Formula, Space group, Case, Functional, Remark, Result
SiO₂/4H-SiC(1-100) interface, -, Si atom (bonded to 4 O at 1.60 to 1.64 Å; 4.8 Å from the defect's centre; 4.0 Å into the amorphous SiO2 from the other interface) at interstitial C (charge 0; 5.7 Å into the amorphous SiO2 from the interface) in a stack, PBEsol ΔSCF on HSE06 geometries, atoms' shifts narrowly missed their lab check; one small model of the interface; the frozen core made Si's shifts 12% too large in test molecules, "Si 2p BE shift vs. the same atom without the defect -0.06 eV; initial-state contribution to the Si 2p core-level shift relative to the same atom without the defect -0.05 eV; Si 2p ΔBE, final-state part (with defect minus without, same atom) -0.01 eV"
Si(001)–SiO₂ interface subjected to a biaxial compression of 1.5%, -, Si atom (bonded to 4 Si at 2.34 to 2.58 Å; 2.1 Å from the defect's centre; 6.3 Å into the Si from the interface) at a Si vacancy (charge -1; spin moment 1 μB; 7.7 Å into the Si from the interface) in a stack, r²SCAN ΔSCF on HSE06 geometries, atoms' shifts narrowly missed their lab check; one small model of the interface; the mean of any spin-split line; the frozen core made Si's shifts 12% too large in test molecules; not converged with the cell's size, Si 2p binding energy shift with respect to the average in the interior of defect-free silicon -0.68 eV
4H-SiC, P63mc, "Re on Si's site, 4H polytype, charge -1, on the Si site with 4 C at 1.89 to 1.90 Å, atom: Si with 4 C at 1.83 to 1.89 Å, 3.1 Å from the defect", PBEsol ΔSCF on r²SCAN geometries, such values missed their lab check; the frozen core may make Si's shifts 10 to 20% too large, Si 2p core-level shift relative to the same site in the perfect crystal -0.59 eV; ΔE_B(Si 2p) relative to the perfect-crystal Si site average -0.61 eV
hafnium silicate, "I4₁/amd, No. 141", "P_Si-Si_Hf complex, charge +1, atom: Si with 5 O at 1.75 to 1.88 Å and 1 Si at 2.56 Å, part of the defect", HSE06 ΔSCF on r²SCAN geometries, such values missed their lab check; the frozen core may make Si's shifts 10 to 20% too large, Si 2p XPS chemical shift relative to the defect-free host 2.79 eV